orthorhombic TaSi (Pnma), uniaxial strain ∥ [001]: +0.5%
functional: SevenNet-0 (machine-learned potential)
lowest q = 0 optical phonon frequency ν_opt (minus sign if imaginary): 42.23 1/cm

cubic RuCu2Ti (F-43m)
functional: RPA@PBEsol
remark: doubtful: it includes the strain energy of another functional's geometry
E_f: -0.10 eV/atom

CdMnTe2 (Pmm2)
functional: PBEsol
remark: not the ground state; without LO-TO splitting
ω_max(Γ): 193 1/cm

orthorhombic TaPt2 (Immm), strained +3.6% in shear between [100] and [010]
functional: TPSS
N(E) within ~0.2 eV of EF: 0.523 states/eV per atom
average electron speed at the Fermi level: 6.063 10⁵ m/s

orthorhombic Y2S2BrI (Pmm2)
functional: r2SCAN+rVV10
calculated smallest direct gap: 3.058 eV

AlB2N3 (P3m1), at 5 GPa
functional: r2SCAN
calculated smallest direct gap: 4.866 eV

tetragonal MgZr2Al (P4/mmm)
functional: r2SCAN
remark: without LO-TO splitting
ω_max(Γ): 316 1/cm

monoclinic Sr4Sb3AsH4 (Cm)
functional: HSE06
electron band mass: 0.40 m0

cubic barium aluminum niobate (Ba2AlNbO6) (Fm-3m)
functional: HSE06
calculated smallest direct gap: 4.497 eV

rhombohedral BeHg3Te3S (R3m)
functional: PBEsol
electron band mass: 0.05 m0

Li2LaAgI6 (P-3m1)
functional: HSE06
calculated band gap Eg: 3.99 eV

tetragonal Zn2STe (P-4m2), uniaxial strain ∥ [001]: +0.8%
functional: PET-OMAD-S+D3(BJ) (machine-learned potential)
strain energy Es: 0.270 meV atom⁻¹
uniaxial stress (tension positive): 0.488 GPa